- AlTaO4 (I41md): DFT (LDA) heat of formation -3.25 eV atom⁻¹
- CuP15 (P-1): DFT (r2SCAN) heat of formation -0.05 eV atom⁻¹
- GdAg7Mn7InF48 (P1): r²SCAN+U heat of formation -2.26 eV atom⁻¹
- Sn3CuNi4K2 (I4/mmm): r²SCAN+rVV10 heat of formation -0.10 eV atom⁻¹
- Nb6SiS14 (P1): r²SCAN+rVV10 heat of formation -1.07 eV atom⁻¹
- Cu8As15TeO48 (C2): DFT (r2SCAN) heat of formation -1.14 eV atom⁻¹
- Al4GaSc4La6BO24 (I-4c2): hybrid DFT (HSE06) heat of formation -3.37 eV atom⁻¹
- MnGa3 (P42/mnm): DFT (r2SCAN) heat of formation -0.09 eV atom⁻¹
- W2HfO6 (Pnma): DFT (r2SCAN) heat of formation -2.55 eV atom⁻¹
- CsCdAs (P4/nmm): r²SCAN+rVV10 heat of formation -0.57 eV atom⁻¹
- V7TiMnAg7O8F32 (P1): DFT (r2SCAN) heat of formation -2.55 eV atom⁻¹
- Mo6PbO12 (I4/m): hybrid DFT (HSE06) heat of formation -1.81 eV atom⁻¹
- Tl2SrO4 (Pnma): DFT (r2SCAN) heat of formation -1.49 eV atom⁻¹
- Au3ScSm2Sb4 (I-42d): DFT (r2SCAN) heat of formation -0.87 eV atom⁻¹
- HfGeTe4 (Cmc2_1): r²SCAN+rVV10 heat of formation -0.53 eV atom⁻¹
- In15Y15NaAsO48 (P1): hybrid DFT (HSE06) heat of formation -2.54 eV atom⁻¹